Computed values

Within r²SCAN, the C-N pair (interstitial C and interstitial N) in Co (Fm-3m) (108-site supercell, 4.32 Å apart, sharing no host neighbours, C beside 6 Co, N beside 6 Co) is found to have a V_rel(pair) − ΣV_rel(isolated defects) of 0.0 Å3, a maximum host-atom displacement of 0.12 angstrom, a Bader charge on C of -0.96 e, a closest C-Co contact of 1.86 angstrom, a Bader charge on N of -1.21 e and a closest N-Co contact of 1.87 angstrom. The Ti_Rh-C_i pair in Rh (Fm-3m) (108-site cell, d_pair = 4.27 Å, 1 host neighbor in common, CN(C–Rh) = 6) was studied in r²SCAN, where its V_rel(pair) − ΣV_rel(isolated defects) equals -0.3 Å3, its maximum host-atom displacement equals 0.11 angstrom, its Bader charge on Ti equals 1.53 e, its closest Ti-Rh contact equals 2.63 angstrom, its off-centre shift of titanium relative to its lattice site equals 0.02 angstrom and its Bader charge on C equals -0.56 e. Within r²SCAN, interstitial N paired with interstitial O in RuAl intermetallic (Pm-3m) (CsCl type structure, 108-site supercell, 2.42 Å apart, sharing 1 host neighbour, N beside 2 Al and 4 Ru, O beside 2 Al and 2 Ru) is found to have a V_rel(pair) − ΣV_rel(isolated defects) of 0.8 Å3, a maximum host-atom displacement of 0.38 angstrom, a Bader charge on N of -1.66 e, a closest N-Al contact of 1.81 angstrom, a Bader charge on O of -1.39 e and a closest O-Al contact of 1.77 angstrom.